Computed values

According to PBEsol, Sc6Sb5Te in C2/m has a Debye temperature ΘD from the average sound velocity of 301.3 K.
At the PBEsol level, Ca3Mg2In3 in Immm shows a Debye temperature ΘD from the average sound velocity of 278.5 K.
At the PBEsol level, RuRh2Pt in P4mm shows a Debye temperature ΘD from the average sound velocity of 463.7 K.
According to SevenNet-0 (machine-learned potential), Co3Cu in Pmmn has a Debye temperature ΘD from the average sound velocity of 376.5 K.
According to PBEsol, Sr2SbBr in I4_1/amd has a Debye temperature ΘD from the average sound velocity of 199.4 K.
At the PBEsol level, CaNiAl in Pbcm shows a Debye temperature ΘD from the average sound velocity of 370.9 K.
According to MACE-MPA-0 (machine-learned potential), VFe2Pt6 in Fmmm has a Debye temperature ΘD from the average sound velocity of 321.3 K.
According to PBEsol, Rh2Co5 in R-3m has a Debye temperature ΘD from the average sound velocity of 508.4 K.
According to PET-OMat-S (machine-learned potential), ordered Ga0.4Al0.6As0.2Sb0.8 in Cm has a Debye temperature ΘD from the average sound velocity of 277.8 K.
At the PBEsol level, Cr2CoGe in F-43m (remark: doubtful) shows a Debye temperature ΘD from the average sound velocity of 419.5 K.
According to r²SCAN, AgAlSiTe2Se2 in C2 has a Debye temperature ΘD from the average sound velocity of 213.1 K.
According to PET-OMat-S+D3(BJ) (machine-learned potential), SrScAgSe3 in Cmcm has a Debye temperature ΘD from the average sound velocity of 249.0 K.
At the PBEsol level, Au2Pd3Sn2 in C2/m shows a Debye temperature ΘD from the average sound velocity of 201.2 K.
At the HSE06 level, Mg3LuSc2N3O3 in C2/m shows a Debye temperature ΘD from the average sound velocity of 754.9 K.
According to PBEsol, Sr2RhZn in R3m has a Debye temperature ΘD from the average sound velocity of 159.0 K.
At the PBEsol level, ordered Hf0.75Zr0.25SeH2 in R3m shows a Debye temperature ΘD from the average sound velocity of 434.6 K.